Computed values

DFT-HSE06 predicts that Sr2SiAs2TeO12 [C2/m] has a D_calc of 4.92 g/cm3 and a signed distance to the hull of all other phases (positive above) of 25 meV per atom.
DFT-r2SCAN predicts that Ba2Ir9Al9 [P4/nmm, tetragonal] has a D_calc of 10.90 g/cm3, a signed distance to the hull of all other phases (positive above) of 21 meV per atom, a cohesive energy of 5.94 eV per atom and a density of states at the Fermi energy of 0.20 per eV per atom.
DFT-r2SCAN gives YInHfS4 [Cmcm, orthorhombic] a D_calc of 4.75 g/cm3, a signed distance to the hull of all other phases (positive above) of 95 meV per atom and a cohesive energy of 5.17 eV per atom.
DFT-r2SCAN predicts that Co2SiB2 [Cmmm, orthorhombic] has a D_calc of 6.64 g/cm3, a signed distance to the hull of all other phases (positive above) of 239 meV per atom, a cohesive energy of 5.37 eV per atom and a density of states at the Fermi energy of 0.40 per eV per atom.
DFT-r2SCAN gives CaB6 [Pm-3m, cubic] a D_calc of 2.46 g/cm3, a signed distance to the hull of all other phases (positive above) of -142 meV per atom and a density of states at the Fermi energy of 0.02 per eV per atom. Measurements on it find a density of 2460 kg/m³ (CaB6 type).
DFT-r2SCAN predicts that InGa3O6 [Cm, monoclinic] has a D_calc of 6.12 g/cm3, a signed distance to the hull of all other phases (positive above) of 23 meV per atom and a cohesive energy of 4.80 eV per atom.
DFT-r2SCAN predicts that Rb4Nb4SbO6(B2O5)3(BO3) [P1, triclinic] has a D_calc of 3.78 g/cm3, a signed distance to the hull of all other phases (positive above) of 17 meV per atom and a cohesive energy of 6.18 eV per atom.
r2SCAN+U+rVV10 gives CuGa2(SeO3)4 [P21/c] a D_calc of 4.61 g/cm3 and a signed distance to the hull of all other phases (positive above) of -15 meV per atom.
DFT-r2SCAN gives RhBi3 [Pnma, orthorhombic] a D_calc of 10.93 g/cm3, a cohesive energy of 3.19 eV per atom and a density of states at the Fermi energy of 0.53 per eV per atom. Measurements on it find a density of 11.34 g/cm³ (powder, 293 K, annealed at 250 C, immersion in CCl4).
r2SCAN+rVV10 predicts that Sn2O3 [R-3, rhombohedral] has a D_calc of 5.64 g/cm3, a signed distance to the hull of all other phases (positive above) of 85 meV per atom and a cohesive energy of 4.77 eV per atom.
DFT-r2SCAN predicts that ScV2O4 [Cmmm, orthorhombic] has a D_calc of 4.67 g/cm3, a cohesive energy of 6.32 eV per atom and a density of states at the Fermi energy of 0.477 per eV per atom.
r2SCAN+U predicts that delafossite CuCoO2 [R-3m, rhombohedral] has a D_calc of 6.52 g/cm3 and a signed distance to the hull of all other phases (positive above) of -16 meV per atom.
DFT-r2SCAN predicts that Nb7C6 [R-3m, rhombohedral] has a D_calc of 7.74 g/cm3, a signed distance to the hull of all other phases (positive above) of 54 meV per atom, a cohesive energy of 7.62 eV per atom and a density of states at the Fermi energy of 0.38 per eV per atom.
DFT-r2SCAN gives half-Heusler TiCoSb [F-43m, cubic] a D_calc of 7.57 g/cm3, a signed distance to the hull of all other phases (positive above) of -280 meV per atom and a cohesive energy of 4.64 eV per atom.
DFT-r2SCAN gives YMgAlGeO6 [C2/c, monoclinic] a D_calc of 4.64 g/cm3, a signed distance to the hull of all other phases (positive above) of 33 meV per atom and a cohesive energy of 6.02 eV per atom.
DFT-r2SCAN gives ThOTe [P4/nmm, tetragonal] a D_calc of 8.52 g/cm3, a signed distance to the hull of all other phases (positive above) of -92 meV per atom and a cohesive energy of 6.58 eV per atom. Measurements on it find a density of 9.72 g/cm³ (PbFCl type, X-ray density, X-ray diffraction).
DFT-r2SCAN gives Ti4Ir2O [Fd-3m] (no spin) a D_calc of 10.04 g/cm3, a cohesive energy of 6.55 eV per atom and a density of states at the Fermi energy of 1.07 per eV per atom.
DFT-r2SCAN gives Na2MgSn [P63/mmc] a D_calc of 2.85 g/cm3, a signed distance to the hull of all other phases (positive above) of -39 meV per atom and a cohesive energy of 2.07 eV per atom.
DFT-PBEsol predicts that LiTaO2 [R3m, rhombohedral] has a D_calc of 9.59 g/cm3 and a signed distance to the hull of all other phases (positive above) of 23 meV per atom.
DFT-r2SCAN predicts that Ti3Ga2N2 [P-3m1, trigonal] (NM calculation) has a D_calc of 5.76 g/cm3, a cohesive energy of 5.48 eV per atom and a density of states at the Fermi energy of 0.523 per eV per atom.
DFT-r2SCAN predicts that La2IrO6 [P2_1/c, monoclinic] has a D_calc of 7.12 g/cm3, a signed distance to the hull of all other phases (positive above) of -31 meV per atom and a cohesive energy of 6.03 eV per atom.
DFT-r2SCAN predicts that Ba4P2S [I-42d, tetragonal] has a D_calc of 4.61 g/cm3, a signed distance to the hull of all other phases (positive above) of -25 meV per atom and a cohesive energy of 4.16 eV per atom.
DFT-r2SCAN predicts that Y6IrAl [Pmc2_1, orthorhombic] has a D_calc of 5.47 g/cm3, a signed distance to the hull of all other phases (positive above) of 51 meV per atom, a cohesive energy of 4.81 eV per atom and a density of states at the Fermi energy of 0.71 per eV per atom.
DFT-r2SCAN predicts that NaSbO3 [Fd-3m, cubic] has a D_calc of 4.74 g/cm3 and a cohesive energy of 4.18 eV per atom. As measured, NaSbO3 (R-3) has a density of 4.8 g/cm³ (powder, commercial grade, about 95% pure).
r2SCAN+rVV10 gives SrGe(BO3)2 [R-3, rhombohedral] a D_calc of 4.31 g/cm3, a signed distance to the hull of all other phases (positive above) of 14 meV per atom and a cohesive energy of 6.21 eV per atom.
DFT-r2SCAN gives MnCo3Si6 [Immm] a D_calc of 5.73 g/cm3, a signed distance to the hull of all other phases (positive above) of 43 meV per atom, a cohesive energy of 4.91 eV per atom and a density of states at the Fermi energy of 0.36 per eV per atom.
DFT-r2SCAN predicts that MgMo2Si2 [P4/mbm, tetragonal] has a D_calc of 6.24 g/cm3, a signed distance to the hull of all other phases (positive above) of 0 meV per atom, a cohesive energy of 4.80 eV per atom and a density of states at the Fermi energy of 0.14 per eV per atom.
DFT-r2SCAN gives GaZr4N4 [R3m] a D_calc of 6.79 g/cm3, a signed distance to the hull of all other phases (positive above) of 116 meV per atom, a cohesive energy of 6.59 eV per atom and a density of states at the Fermi energy of 0.31 per eV per atom.
r2SCAN+rVV10 predicts that BaLa5AlO2Te [P4/mmm] has a D_calc of 6.48 g/cm3, a signed distance to the hull of all other phases (positive above) of 158 meV per atom, a cohesive energy of 5.17 eV per atom and a density of states at the Fermi energy of 0.85 per eV per atom.
r2SCAN+rVV10 gives Cs2RaO2 [R-3m] a D_calc of 6.10 g/cm3, a signed distance to the hull of all other phases (positive above) of 5 meV per atom and a cohesive energy of 3.54 eV per atom.
DFT-r2SCAN predicts that Li2C2 [Immm] has a D_calc of 1.35 g/cm3, a signed distance to the hull of all other phases (positive above) of 11 meV per atom and a cohesive energy of 4.67 eV per atom. In the lab, it shows a density of 1.31 g/cm³ (orthorhombic, X-ray).
r2SCAN+U gives WO3 [P6mm, hexagonal] a D_calc of 6.34 g/cm3 and a signed distance to the hull of all other phases (positive above) of 18 meV per atom. In the lab, WO3 (P21/c) shows a density of 7.16 g/cm³ (crystalline, approximate).